- wurtzite MgTe (P63mc, No. 186): r2SCAN+rVV10 mean Bader basin volume (Mg) 7.6 Å³, mean Bader basin volume (Te) 59.2 Å³
- monoclinic Na2PaI8 (C2/m, No. 12): r2SCAN+rVV10 mean Bader basin volume (Na) 11.1 Å³, mean Bader basin volume (Pa) 20.8 Å³, mean Bader basin volume (I) 52.0 Å³
- tetragonal CrCuAl2 (P4/mmm, No. 123): r2SCAN meta-GGA mean Bader basin volume (Cr) 15.2 Å³, mean Bader basin volume (Cu) 18.0 Å³, mean Bader basin volume (Al) 10.8 Å³
- orthorhombic Ba2Sb2As (Immm, No. 71): r2SCAN+rVV10 mean Bader basin volume (Ba) 28.7 Å³, mean Bader basin volume (Sb) 39.2 Å³, mean Bader basin volume (As) 32.1 Å³
- monoclinic FrMgSbTe3 (P21/m, No. 11): r2SCAN+rVV10 mean Bader basin volume (Fr) 44.9 Å³, mean Bader basin volume (Mg) 7.4 Å³, mean Bader basin volume (Sb) 25.9 Å³, mean Bader basin volume (Te) 50.3 Å³
- Rb4In2S5 (P-1): r2SCAN+rVV10 mean Bader basin volume (Rb) 29.1 Å³, mean Bader basin volume (In) 19.0 Å³, mean Bader basin volume (S) 37.5 Å³
- hexagonal Rb3Bi: r2SCAN+rVV10 mean Bader basin volume (Rb) 36.9 Å³, mean Bader basin volume (Bi) 85.6 Å³
- C10H7F3N2O2S (P-1): r2SCAN+rVV10 mean Bader basin volume (C) 9.6 Å³, mean Bader basin volume (H) 6.0 Å³, mean Bader basin volume (O) 18.2 Å³, mean Bader basin volume (N) 13.0 Å³, mean Bader basin volume (S) 5.4 Å³, mean Bader basin volume (F) 15.1 Å³
- triclinic KSmHP3O10 (P-1, No. 2): r2SCAN meta-GGA mean Bader basin volume (K) 20.9 Å³, mean Bader basin volume (Sm) 14.8 Å³, mean Bader basin volume (H) 1.4 Å³, mean Bader basin volume (P) 2.9 Å³, mean Bader basin volume (O) 16.3 Å³
- V2RuIr5 (Pbam): r2SCAN meta-GGA mean Bader basin volume (V) 8.5 Å³, mean Bader basin volume (Ru) 13.7 Å³, mean Bader basin volume (Ir) 15.9 Å³
- tetragonal Co4Zn5 (I4/mmm, No. 139): r2SCAN meta-GGA mean Bader basin volume (Co) 12.2 Å³, mean Bader basin volume (Zn) 12.3 Å³
- tetragonal TaNb2Fe (I4/mmm, No. 139): r2SCAN meta-GGA mean Bader basin volume (Ta) 17.4 Å³, mean Bader basin volume (Nb) 16.4 Å³, mean Bader basin volume (Fe) 15.2 Å³
- orthorhombic Ba5PtAs2O (Cmc21, No. 36): r2SCAN+rVV10 mean Bader basin volume (Ba) 28.8 Å³, mean Bader basin volume (Pt) 39.0 Å³, mean Bader basin volume (As) 44.1 Å³, mean Bader basin volume (O) 18.1 Å³
- monoclinic Rb3NaTh2Te6 (C2/m, No. 12): r2SCAN+rVV10 mean Bader basin volume (Rb) 30.2 Å³, mean Bader basin volume (Na) 10.7 Å³, mean Bader basin volume (Th) 24.6 Å³, mean Bader basin volume (Te) 53.6 Å³
- Ag2Ir3O8 (C2/m): r2SCAN meta-GGA mean Bader basin volume (Ag) 18.7 Å³, mean Bader basin volume (Ir) 12.3 Å³, mean Bader basin volume (O) 12.0 Å³
- tetragonal LaMnGa3 (I-4m2, No. 119): r2SCAN meta-GGA mean Bader basin volume (La) 23.0 Å³, mean Bader basin volume (Mn) 15.9 Å³, mean Bader basin volume (Ga) 20.4 Å³